orthorhombic Zr₃TiIn (No. 63)
functional: r2SCAN
worst-axis ρ0λ: 33.8 ×10⁻¹⁶ Ω m²

rhombohedral MgNi₄Al₃ (No. 166)
functional: r2SCAN
worst-axis ρ0λ: 9.44 ×10⁻¹⁶ Ω m²

tetragonal Ta₂ReBe₂ (No. 127)
functional: r2SCAN
worst-axis ρ0λ: 26.7 ×10⁻¹⁶ Ω m²

orthorhombic Sr₂Pt₂Sn (No. 71)
functional: r2SCAN
worst-axis ρ0λ: 82.3 ×10⁻¹⁶ Ω m²

LaCoSi3 (Cmmm)
functional: r2SCAN
worst-axis ρ0λ: 33.8 ×10⁻¹⁶ Ω m²

BaZn2SnBi (P4/nmm)
functional: r2SCAN+rVV10
worst-axis ρ0λ: 157 ×10⁻¹⁶ Ω m²

W3Mo3B4 (Amm2)
functional: r2SCAN
worst-axis ρ0λ: 9.81 ×10⁻¹⁶ Ω m²

CaZn3In (Cmme)
functional: r2SCAN
worst-axis ρ0λ: 12.8 ×10⁻¹⁶ Ω m²

monoclinic Y₂Mg₃Cu₄ (No. 12)
functional: r2SCAN
worst-axis ρ0λ: 19.6 ×10⁻¹⁶ Ω m²

orthorhombic Mg₅ZrPd₆ (No. 71)
functional: r2SCAN
worst-axis ρ0λ: 15.8 ×10⁻¹⁶ Ω m²

tetragonal LaCu₄Ag₈ (No. 139)
functional: r2SCAN
worst-axis ρ0λ: 22.1 ×10⁻¹⁶ Ω m²

orthorhombic Fe₃RhIr₂ (No. 65)
functional: r2SCAN
worst-axis ρ0λ: 61.6 ×10⁻¹⁶ Ω m²

Mg5AuZn2 (I4/mcm)
functional: r2SCAN
worst-axis ρ0λ: 17.2 ×10⁻¹⁶ Ω m²

monoclinic Nb₃Pt₄Al₂ (No. 12)
functional: r2SCAN
worst-axis ρ0λ: 34.9 ×10⁻¹⁶ Ω m²

orthorhombic Ca₂Pt₂Cd (No. 71)
functional: r2SCAN
worst-axis ρ0λ: 21.6 ×10⁻¹⁶ Ω m²

orthorhombic Ti₂Pd₈P (No. 71)
functional: r2SCAN
worst-axis ρ0λ: 70.5 ×10⁻¹⁶ Ω m²